Calculated properties

RPBE//r²SCAN+rVV10 gives the reaction Y-O-H* + TiCl4 → Y-O-TiCl3* + HCl (next cycle's ligand exchange; following O-H* + YCp3 → O-Y(C5H5)2* + CpH and then O-Y(C5H5)2* + H2O → O-Y(C5H5)(OH)* + CpH and then O-Y(C5H5)(OH)* + H2O → O-Y(OH)2* + CpH; the grafted Y is bonded to three O and one OH of the surface) on hydroxylated α-cristobalite SiO$_2$(101) (single silanols, 4.9 OH/nm²) (1.63 nm² cell) (remark: not checked against measurements; a surface group had already gained or lost an atom, unlike in the equation; the starting fragment isn't quite the equation's) an E(pre-reaction complex) − E(surface) − E(gas-phase reactant) of -0.80 eV, a final-state energy with the by-product desorbed, referenced to the isolated reactants of -0.32 eV, an overall reaction energy at the most favourable site found (isolated reactants → isolated products) of -0.70 eV, a ΔE (separated reactants → adsorbed products, before desorption) of -0.53 eV and a desorption energy of the gas-phase product of 0.21 eV.
r²SCAN+rVV10 gives the reaction Si-H* + Zr(MeCp)2Me(OMe) → Si-Zr(MeCp)2(OMe)* + CH4 (ligand exchange on a hydrogen-ended surface) on H-saturated Si(100)-2×1 (two H per dimer, one on each Si) (1.18 nm² cell) (remark: not checked against measurements) an E(pre-reaction complex) − E(surface) − E(gas-phase reactant) of -0.66 eV, a final-state energy with the by-product desorbed, referenced to the isolated reactants of -0.83 eV, an overall reaction energy at the most favourable site found (isolated reactants → isolated products) of -1.34 eV, a ΔE (separated reactants → adsorbed products, before desorption) of -0.96 eV and a desorption energy of the gas-phase product of 0.13 eV.